{"compound": "NiCu3Al", "space_group": "No. 8", "method": "MS-B86bl", "density of states within about 0.4 eV of the Fermi energy [states/eV per atom]": 0.551, "DOS spin polarization near EF [%]": -22.25, "highest spin magnetic moment among all atomic sites [Bohr magnetons]": 0.377}
{"compound": "Ti5Ta2Nb", "space_group": "No. 42", "method": "r2SCAN+SOC", "density of states within about 0.4 eV of the Fermi energy [states/eV per atom]": 1.260}
{"compound": "ScSe", "space_group": "No. 187", "system": "I dopant on a Se site, 1/18 substitution", "method": "LDA", "density of states within about 0.4 eV of the Fermi energy [states/eV per atom]": 1.002}
{"compound": "L21 TmPd2Sn", "method": "PBEsol", "density of states within about 0.4 eV of the Fermi energy [states/eV per atom]": 2.063, "DOS spin polarization near EF [%]": -77.39, "highest spin magnetic moment among all atomic sites [Bohr magnetons]": 1.449}
{"compound": "Zr2Si", "space_group": "No. 140", "system": "vanadium dopant on a Zr site, 1/16 substitution", "method": "MGGAC", "density of states within about 0.4 eV of the Fermi energy [states/eV per atom]": 0.478}
{"compound": "Cr3Si-type V3Ge", "system": "Rh dopant on a vanadium site, 1/24 substitution", "method": "HSE06", "density of states within about 0.4 eV of the Fermi energy [states/eV per atom]": 0.700}
{"compound": "Y4Po3Te", "space_group": "No. 221", "method": "HSE06", "density of states within about 0.4 eV of the Fermi energy [states/eV per atom]": 0.646}
{"compound": "ordered Zr0.5Ti0.5PdSi2", "space_group": "No. 6", "system": "Ge dopant on a Si site (site 4 of 4), 6.25% Ge substitution", "method": "r2SCAN+rVV10", "density of states within about 0.4 eV of the Fermi energy [states/eV per atom]": 0.415}
{"compound": "NbW2Mo", "space_group": "No. 225", "system": "Ta dopant on a Nb site, 25% Ta substitution", "method": "LAK", "density of states within about 0.4 eV of the Fermi energy [states/eV per atom]": 0.431}
{"compound": "Ca2RuGa3", "space_group": "No. 194", "method": "PBEsol", "density of states within about 0.4 eV of the Fermi energy [states/eV per atom]": 0.553, "G_Hill [GPa]": 48.27, "VRH-averaged elastic modulus E [GPa]": 119.6, "C11 [GPa]": 120.5, "C12 [GPa]": 39.68, "C13 [GPa]": 51.18}
{"compound": "A15 V3Al", "method": "r2SCAN", "density of states within about 0.4 eV of the Fermi energy [states/eV per atom]": 1.208, "DOS spin polarization near EF [%]": -14.44, "highest spin magnetic moment among all atomic sites [Bohr magnetons]": 0.478}
{"compound": "V3Au2", "space_group": "No. 139", "system": "neutral Au vacancy, supercell size: 25 atoms", "method": "HSE06", "density of states within about 0.4 eV of the Fermi energy [states/eV per atom]": 0.572}
{"compound": "full-Heusler Co2FeAl", "system": "W dopant on an Al site, 1/8 substitution", "method": "HISS", "density of states within about 0.4 eV of the Fermi energy [states/eV per atom]": 0.272, "DOS spin polarization near EF [%]": -0.11, "total magnetic moment per cell [Bohr magnetons]": 43.31, "highest spin magnetic moment among all atomic sites [Bohr magnetons]": 3.317}
{"compound": "V3W3N4", "space_group": "No. 99", "system": "neutral N vacancy (site 3 of 4), supercell size: 40 atoms", "method": "HISS", "density of states within about 0.4 eV of the Fermi energy [states/eV per atom]": 0.362}
{"compound": "Sc8Ag4LiMg2Cu", "space_group": "No. 44", "method": "PBEsol", "density of states within about 0.4 eV of the Fermi energy [states/eV per atom]": 1.060, "excess enthalpy over a mechanical mixture of Amm2 Sc4Ag2MgCu and Amm2 Sc4Ag2LiMg [meV/atom]": 1.289}
{"compound": "Sc3SiS2", "space_group": "No. 12", "system": "Ti dopant on a Sc site (site 1 of 2), 1/15 substitution", "method": "r2SCAN+SOC", "density of states within about 0.4 eV of the Fermi energy [states/eV per atom]": 0.351}
{"compound": "PdSi2P3", "space_group": "Imm2", "system": "neutral P vacancy (next to 1 Pd and 3 Si), 30-atom cell", "method": "r2SCAN", "remark": "doubtful: the average over energy may be far from the value at the Fermi level itself, and can even change the other way", "density of states within about 0.4 eV of the Fermi energy [states/eV per atom]": 0.205}
{"compound": "NiZnGa", "space_group": "No. 131", "system": "neutral Ni vacancy, supercell size: 24 atoms", "method": "r2SCAN", "density of states within about 0.4 eV of the Fermi energy [states/eV per atom]": 0.344}
{"compound": "Ba2TiMoO6", "space_group": "No. 139", "method": "r2SCAN+rVV10", "density of states within about 0.4 eV of the Fermi energy [states/eV per atom]": 0.349}
{"compound": "TiHf2NbC4", "space_group": "No. 160", "method": "HSE06", "density of states within about 0.4 eV of the Fermi energy [states/eV per atom]": 0.176}
{"compound": "Sr3Mg4Au4", "space_group": "No. 71", "method": "r2SCAN", "density of states within about 0.4 eV of the Fermi energy [states/eV per atom]": 0.460}
{"compound": "ordered Sr1.5Ca0.5IrAuIn4", "space_group": "No. 8", "method": "HISS", "density of states within about 0.4 eV of the Fermi energy [states/eV per atom]": 0.370}
{"compound": "CaPdNiAl5", "space_group": "No. 44", "system": "neutral Ni vacancy, supercell size: 32 atoms", "method": "PBEsol", "density of states within about 0.4 eV of the Fermi energy [states/eV per atom]": 0.362}
{"compound": "IrNi7", "space_group": "No. 225", "system": "Co dopant on a Ni site (next to 2 Ir and 10 Ni), 1/28 substitution", "method": "HSE06", "density of states within about 0.4 eV of the Fermi energy [states/eV per atom]": 0.317, "DOS spin polarization near EF [%]": -37.55, "total magnetic moment per cell [Bohr magnetons]": 30.06, "highest spin magnetic moment among all atomic sites [Bohr magnetons]": 2.352}